Computed values

Al2B4N5Sb (P-3m1) was studied in PET-OMAD-S (machine-learned potential) (remark: doubtful: it includes the strain energy of another functional's geometry), where its ΔE_f equals -0.06 eV per atom.

trigonal Ge3S2Se (P-3m1) was studied in PBEsol, where its ΔE_f equals -0.26 eV per atom.

cubic BaLuNa3Se4 (P-43m) (+1.5% strain applied along the [001] axis) was studied in PBEsol, where its m_e* equals 0.31 m0.

hexagonal CGe (P63/mmc) (at 1.5 GPa) was studied in MACE-MPA-0+D3(BJ) (machine-learned potential) (remark: without LO-TO splitting), where its highest optical phonon frequency at Γ equals 757 1/cm.

rhombohedral GaInO6Sc2 (R3) (under biaxial strain of +1% in the (11-20) plane) was studied in PBEsol (remark: doubtful), where its hole effective mass (harmonic mean over directions) equals 1.809 m0.

trigonal CdMgS2 (P3m1) was studied in r2SCAN, where its computed VBM–CBM gap equals 2.48 eV.

cubic perovskite Br3CsPb (-2.4% strain applied along the [111] axis) was studied in PBE+D3(BJ), where its strain energy E_s equals 1.022 meV/atom and its applied uniaxial stress (σ > 0 for tension) equals -0.321 GPa.

Within PET-MAD-S 1.6 (machine-learned potential), rhombohedral AuCuSn2 (R-3) (under biaxial strain of +2% in the (0001) plane) is found to have a cell volume per atom of 21.4 A^3/atom.